Relaxed structures from a DFT study of Mg on Ga's site next to N on P's site in GaP (F-43m)

They can include metastable forms, forms that only their symmetry keeps from distorting, and reference structures, such as a clean host or a free molecule. Many lattices were held, and may come from another functional. Learned potentials proposed many of the starting structures, and made any amorphous part.

A supercell with the defect (31 Ga, 1 Mg, 1 N and 31 P atoms, charge -1), relaxed in r2SCAN:
64
Lattice="0 0 10.9039 0 10.9039 0 -10.9039 0 0" pbc="T T T"
Ga -5.431 0.019 0.002
Ga -0.004 0.004 -0.001
Ga -8.196 8.164 0.02
Ga -2.587 2.868 0.22
Mg -0.239 5.198 0.254
P -9.605 1.428 1.357
P -4.062 1.391 1.378
P -6.827 4.091 1.36
P -9.554 6.81 1.374
P -4.026 6.753 1.365
P -1.363 9.53 1.366
P -6.804 9.552 1.366
N -1.468 3.984 1.468
Ga -0.222 2.865 2.586
Ga -2.587 5.233 2.584
Ga -8.216 0.031 2.713
Ga -5.465 2.727 2.725
Ga -8.192 5.486 2.718
Ga -5.424 8.144 2.719
Ga -10.876 8.168 2.724
Ga -2.731 10.895 2.728
P -9.605 4.095 4.023
P -1.362 6.752 4.026
P -6.829 1.365 4.087
P -1.379 1.388 4.064
P -4.062 4.074 4.061
P -6.803 6.806 4.095
P -4.088 9.528 4.093
P -9.547 9.553 4.095
Ga -0.009 0.017 5.435
Ga -8.216 2.739 5.421
Ga -5.431 5.45 5.433
Ga -0.004 5.452 5.447
Ga -2.718 8.143 5.425
Ga -8.18 8.177 5.448
Ga -5.459 0 5.452
Ga -2.731 2.724 5.461
P -9.547 1.357 6.803
P -4.088 1.36 6.828
P -6.804 4.087 6.804
P -1.363 4.086 6.826
P -9.541 6.813 6.816
P -4.088 6.804 6.808
P -6.815 9.538 6.817
P -1.364 9.545 6.811
Ga -8.18 0.004 8.178
Ga -2.718 0.027 8.213
Ga -10.876 2.728 8.188
Ga -5.425 2.733 8.212
Ga -8.196 5.432 8.192
Ga -2.718 5.481 8.194
Ga -5.448 8.177 8.179
Ga -0.021 8.158 8.198
P -6.803 1.356 9.549
P -9.554 4.078 9.545
P -6.818 6.814 9.542
P -9.541 9.54 9.543
P -1.362 1.426 9.604
P -4.027 4.087 9.603
P -1.363 6.798 9.558
P -4.088 9.547 9.551
Ga -8.191 2.733 10.869
Ga -5.447 5.454 10.902
Ga -2.717 8.161 10.875

A supercell with the defect (31 Ga, 1 Mg, 1 N and 31 P atoms, charge -1), relaxed in HSE06:
64
Lattice="0 0 10.9039 0 10.9039 0 -10.9039 0 0" pbc="T T T"
Ga -5.432 0.019 0.002
Ga -0.002 0.006 -0.001
Ga -8.195 8.163 0.02
Ga -2.583 2.871 0.225
Mg -0.242 5.197 0.255
P -9.606 1.43 1.359
P -4.061 1.392 1.377
P -6.827 4.092 1.36
P -9.556 6.808 1.37
P -4.024 6.752 1.366
P -1.363 9.532 1.364
P -6.805 9.552 1.365
N -1.472 3.98 1.472
Ga -0.226 2.868 2.584
Ga -2.583 5.227 2.581
Ga -8.215 0.03 2.714
Ga -5.464 2.726 2.726
Ga -8.193 5.484 2.717
Ga -5.425 8.144 2.718
Ga -10.878 8.167 2.722
Ga -2.73 10.895 2.728
P -9.606 4.093 4.022
P -1.363 6.751 4.024
P -6.828 1.365 4.087
P -1.378 1.389 4.063
P -4.061 4.075 4.06
P -6.804 6.806 4.093
P -4.088 9.528 4.091
P -9.547 9.552 4.093
Ga -0.008 0.016 5.436
Ga -8.215 2.738 5.421
Ga -5.431 5.449 5.432
Ga -0.002 5.453 5.446
Ga -2.717 8.142 5.426
Ga -8.179 8.177 5.447
Ga -5.457 -0.001 5.453
Ga -2.73 2.723 5.461
P -9.548 1.359 6.803
P -4.088 1.36 6.828
P -6.805 4.087 6.804
P -1.363 4.088 6.824
P -9.541 6.813 6.815
P -4.09 6.805 6.808
P -6.816 9.539 6.817
P -1.364 9.544 6.812
Ga -8.18 0.004 8.178
Ga -2.717 0.026 8.213
Ga -10.878 2.73 8.189
Ga -5.425 2.733 8.212
Ga -8.195 5.432 8.193
Ga -2.718 5.48 8.195
Ga -5.448 8.177 8.179
Ga -0.019 8.157 8.199
P -6.805 1.358 9.549
P -9.556 4.081 9.548
P -6.817 6.814 9.541
P -9.541 9.54 9.542
P -1.364 1.428 9.605
P -4.025 4.086 9.604
P -1.363 6.797 9.559
P -4.09 9.548 9.551
Ga -8.193 2.735 10.872
Ga -5.445 5.453 10.902
Ga -2.717 8.161 10.876

A supercell with the defect (31 Ga, 1 Mg, 1 N and 31 P atoms, charge -1), relaxed in PBEsol:
64
Lattice="0 0 10.9039 0 10.9039 0 -10.9039 0 0" pbc="T T T"
Ga -5.431 0.019 0.001
Ga -0.003 0.005 0
Ga -8.193 8.166 0.018
Ga -2.587 2.867 0.225
Mg -0.244 5.19 0.261
P -9.607 1.432 1.358
P -4.064 1.389 1.378
P -6.829 4.093 1.359
P -9.555 6.813 1.369
P -4.024 6.752 1.367
P -1.363 9.53 1.365
P -6.804 9.552 1.365
N -1.475 3.977 1.475
Ga -0.228 2.864 2.588
Ga -2.587 5.227 2.585
Ga -8.216 0.032 2.713
Ga -5.466 2.728 2.724
Ga -8.193 5.487 2.716
Ga -5.425 8.144 2.719
Ga -10.877 8.169 2.724
Ga -2.731 10.894 2.728
P -9.607 4.094 4.02
P -1.363 6.751 4.024
P -6.829 1.365 4.087
P -1.38 1.386 4.066
P -4.064 4.074 4.062
P -6.804 6.805 4.094
P -4.088 9.528 4.092
P -9.547 9.553 4.094
Ga -0.008 0.015 5.437
Ga -8.216 2.739 5.42
Ga -5.431 5.451 5.433
Ga -0.003 5.453 5.447
Ga -2.717 8.143 5.425
Ga -8.179 8.178 5.447
Ga -5.457 0 5.452
Ga -2.731 2.724 5.462
P -9.547 1.358 6.802
P -4.088 1.36 6.828
P -6.804 4.087 6.803
P -1.363 4.087 6.826
P -9.54 6.814 6.815
P -4.088 6.804 6.809
P -6.815 9.539 6.817
P -1.363 9.544 6.812
Ga -8.179 0.005 8.177
Ga -2.717 0.027 8.213
Ga -10.877 2.728 8.187
Ga -5.425 2.733 8.212
Ga -8.193 5.434 8.189
Ga -2.717 5.481 8.194
Ga -5.446 8.178 8.178
Ga -0.017 8.159 8.197
P -6.804 1.357 9.55
P -9.555 4.083 9.543
P -6.816 6.815 9.541
P -9.54 9.541 9.542
P -1.363 1.429 9.605
P -4.024 4.085 9.603
P -1.359 6.798 9.558
P -4.088 9.547 9.552
Ga -8.193 2.735 10.868
Ga -5.445 5.454 10.902
Ga -2.717 8.161 10.875

A supercell with the defect (31 Ga, 1 Mg, 1 N and 31 P atoms, charge -1), relaxed in RPBE:
64
Lattice="0 0 10.9039 0 10.9039 0 -10.9039 0 0" pbc="T T T"
Ga -5.433 0.018 0.003
Ga -0.003 0.004 0
Ga -8.196 8.163 0.019
Ga -2.588 2.866 0.215
Mg -0.24 5.195 0.257
P -9.604 1.431 1.359
P -4.063 1.39 1.375
P -6.828 4.092 1.36
P -9.564 6.803 1.359
P -4.024 6.754 1.369
P -1.363 9.529 1.366
P -6.806 9.55 1.366
N -1.466 3.986 1.466
Ga -0.217 2.863 2.588
Ga -2.588 5.237 2.586
Ga -8.216 0.032 2.712
Ga -5.465 2.728 2.724
Ga -8.195 5.487 2.713
Ga -5.426 8.144 2.717
Ga -10.876 8.166 2.721
Ga -2.731 10.895 2.728
P -9.604 4.093 4.021
P -1.364 6.753 4.025
P -6.828 1.365 4.087
P -1.376 1.387 4.065
P -4.063 4.077 4.062
P -6.805 6.805 4.093
P -4.089 9.528 4.092
P -9.547 9.552 4.093
Ga -0.01 0.015 5.437
Ga -8.216 2.741 5.42
Ga -5.433 5.449 5.434
Ga -0.004 5.452 5.448
Ga -2.716 8.143 5.426
Ga -8.179 8.178 5.446
Ga -5.458 0 5.452
Ga -2.731 2.724 5.461
P -9.547 1.359 6.804
P -4.089 1.359 6.828
P -6.806 4.086 6.806
P -1.363 4.086 6.826
P -9.54 6.814 6.815
P -4.087 6.804 6.81
P -6.815 9.539 6.817
P -1.364 9.542 6.814
Ga -8.18 0.005 8.177
Ga -2.716 0.026 8.213
Ga -10.876 2.731 8.19
Ga -5.426 2.734 8.211
Ga -8.196 5.433 8.193
Ga -2.715 5.481 8.197
Ga -5.447 8.178 8.178
Ga -0.018 8.156 8.2
P -6.805 1.358 9.55
P -6.816 6.815 9.541
P -9.54 9.541 9.542
P -1.364 1.427 9.603
P -9.563 4.093 9.553
P -4.025 4.083 9.602
P -1.35 6.789 9.567
P -4.087 9.545 9.552
Ga -8.195 2.738 10.868
Ga -5.445 5.454 10.902
Ga -2.714 8.159 10.875
